Simulation summary

clean (0001) facet of Ru, tricarbonyl(trimethylenemethane)ruthenium adsorbed on a full inhibitor layer of isopropanol (bound by iPrOH → C3H7O* + ½ H2; 3.8 per nm²), 1.57 nm² cell
functional: optB88-vdW//r2SCAN+rVV10
remark: not checked against measurements; it binds more strongly between the inhibitors
energy change on adsorption of the intact molecule (negative if bound): -0.59 eV

amorphous SiO2 with 4.1 OH/nm², methoxo(methyl)bis(methylcyclopentadienyl)hafnium adsorbed, 1.45 nm² cell
functional: r2SCAN+rVV10
remark: not checked against measurements; one patch of a glass that a learned potential made; the reference surface relaxed to a lower form; the slab has a lower form
energy change on adsorption of the intact molecule (negative if bound): -1.55 eV

clean (110) facet of W, Mo(CO)6 adsorbed on a full inhibitor layer of 3-hexyne (bound by hexyne → C6H9* + ½ H2; 3.4 per nm²), 1.48 nm² cell
functional: r2SCAN+rVV10
remark: not checked against measurements
energy change on adsorption of the intact molecule (negative if bound): -0.48 eV

amorphous Si3N4 surface with 4.3 NH2 nm⁻² and 4.3 NH nm⁻², HfCl4 adsorbed on a full inhibitor layer of butanoic acid (bound by nPrCOOH + NH2* → C4H7O2* + NH3; 4.3 per nm²), less one molecule per cell,, 1.16 nm² cell
functional: rev-vdW-DF2//r2SCAN+rVV10
remark: not checked against measurements; one patch of a glass that a learned potential made; the slab has a lower form
energy change on adsorption of the intact molecule (negative if bound): -1.22 eV

TiN(111) capped by 1 ML O in the next-layer N positions, with one in three O bearing H, tetrakis(dimethylamido)zirconium adsorbed, 0.93 nm² cell
functional: RPBE//r2SCAN+rVV10
remark: not checked against measurements; a lower, reacted state exists
energy change on adsorption of the intact molecule (negative if bound): 0.26 eV